clean Co(0001), surface Co atom (bonded to 9 Co, and to Cl and Si of the adsorbate; 0.1 Å above the adsorbate-free surface's top heavy atom; one of 2 alike) beside the adsorbed product of the step SiCl4 → SiCl3* + Cl*, 1.19 nm⁻² coverage / RPBE ΔSCF on r²SCAN+rVV10 geometries (remark: its lab check passed, but had no case like this; its calibration, in a metal, may not carry over; the product may have lower forms; about the mean of a spin-split line) / Co 2p3/2 BE (vs. E$_{F}$, one-point calibration to experiment) 778.12 eV
clean CoSi$_{2}$(111) with the surface stacking sequence Si/Co/Si, surface Co atom (bonded to 7 Si, and to I of the adsorbate; 0.5 Å below the adsorbate-free surface's top heavy atom) beside reacted HfI4 (split into HfI3 (on Co and Si) and I (on Co and Si)), 0.91 nm⁻² coverage / r²SCAN ΔSCF on r²SCAN+rVV10 geometries (remark: its lab check passed, but had no case like this; its calibration, in a metal, may not carry over; other products may be lower) / Co 2p3/2 BE (vs. E$_{F}$, one-point calibration to experiment) 778.31 eV